Calculations on Mo2WTaP4 (Pmm2) with DFT (LDA) yield a density of states within about 0.2 eV of the Fermi level of 0.385 states/eV per atom.